Computed values

Q: What does r2SCAN+rVV10 give for orthorhombic CsHgLaTe₃ [Cmcm, #63]?
A: The formation energy from the elements is -1.26 eV atom⁻¹.

Task: estimate the r2SCAN meta-GGA result for rhombohedral GaIr₂PdSc₄ [R3̄m, #166].
Answer: formation energy from the elements -0.94 eV atom⁻¹

Task: estimate the r2SCAN meta-GGA result for orthorhombic AsCu₂S₂Se [Cmc2₁, #36].
Answer: magnitude of the As quadrupole coupling constant 100 MHz, highest nuclear quadrupole resonance frequency of arsenic 50.7 MHz, EFG tensor eigenvalue V_zz for Se 30.9 ×10²¹ V/m², Se-site field-gradient asymmetry parameter 0.21, EFG tensor eigenvalue V_zz for S 12.4 ×10²¹ V/m² and S-site field-gradient asymmetry parameter 0.20

Q: What does r2SCAN+rVV10 give for trigonal NbS₄Se₂Ta₂ [P3m1, #156]?
A: The Fermi-level density of states is 0.41 per eV per atom.

Task: estimate the r2SCAN meta-GGA result for orthorhombic Co₄NiPt [Pmmm, #47].
Answer: DOS(E_F) (with SOC) 0.94 per eV per atom and cohesive energy E_c including the spin-orbit interaction 4.70 eV atom⁻¹

Q: What does r2SCAN meta-GGA give for tetragonal AgLa₅Ni₂ [I4/mcm, #140]?
A: The occupation n_5d per La atom is 2.3, the normalized first moment of the occupied La 5d projected density of states about E_F is -1.50 eV, the occupation n_4f per La atom is 0.2, the normalized first moment of the occupied La 4f projected density of states about E_F is -1.28 eV, the occupation n_3d per Ni atom is 8.8 and the normalized first moment of the occupied Ni 3d projected density of states about E_F is -1.97 eV.

Task: estimate the r2SCAN+rVV10 result for SrAg2Se2 [P-3m1].
Answer: dE_g/dP 24.6 meV/GPa, theoretical V(dE_g/dV) -1.38 eV, theoretical volume deformation potential of the minimum direct band gap -1.38 eV and bulk modulus under hydrostatic loading 56.1 GPa

Task: estimate the r2SCAN+rVV10 result for tetragonal AlTe₄Zn₂ [P4̄2m, #111].
Answer: formation energy from the elements -0.40 eV atom⁻¹

Task: estimate the r2SCAN shifted to the HSE06 gap result for Ag3WO3F3 [R3].
Answer: RI (long-wavelength limit) 1.98, ion-clamped dielectric constant 3.91, n(589 nm) 2.03, long-wavelength Δn 0.166, birefringence at 589 nm 0.194 and Abbe value 23

Task: estimate the r2SCAN+rVV10 result for monoclinic MnSe₄Sn [P2/m, #10] (remark: metallic, and in good metals electrons carry most of the heat).
Answer: B/G 1.84, speed of sound (longitudinal) 3.19 km s⁻¹, transverse sound velocity 1.79 km s⁻¹, average elastic wave velocity v_m 1.99 km s⁻¹, Debye temperature θ_D 206 K and κ_min 0.45 W/(m K)

Task: estimate the r2SCAN+rVV10 result for orthorhombic SSe₂Tl₃ [Immm, #71].
Answer: Bader partial charge averaged over Tl sites 0.69 e, Bader partial charge averaged over Se sites -0.62 e and Bader partial charge averaged over S sites -0.81 e

Q: What does r2SCAN meta-GGA give for YRhIr [Imma]?
A: The reflectance at a wavelength of 450 nm is 64 %, the reflectance at a wavelength of 550 nm is 64 %, the reflectance at a wavelength of 633 nm is 69 % and the reflectance at a wavelength of 650 nm is 69 %.

Q: What does r2SCAN+rVV10 give for orthorhombic F₅SbSn [Pbcm, #57]?
A: The Bader partial charge averaged over Sn sites is 1.67 e, the Bader partial charge averaged over Sb sites is 2.24 e and the Bader partial charge averaged over F sites is -0.78 e.

Task: estimate the r2SCAN meta-GGA result for Sr2In3Al [Cm].
Answer: formation energy from the elements -0.52 eV atom⁻¹

Q: What does r2SCAN meta-GGA give for cubic AgBa₄O₁₂Sn₃ [Im3̄m, #229]?
A: The first-neighbor distance r(Sn–O) is 2.04 Å, the first-neighbor distance r(Ag–O) is 2.10 Å and the first-neighbor distance r(Ba–O) is 2.93 Å.

Task: estimate the r2SCAN meta-GGA result for rhombohedral Cd₃Cs₂F₁₂Y [R3̄m, #166].
Answer: Bader partial charge averaged over Cs sites 0.96 e, Bader partial charge averaged over Y sites 2.38 e, Bader partial charge averaged over Cd sites 1.58 e and Bader partial charge averaged over F sites -0.75 e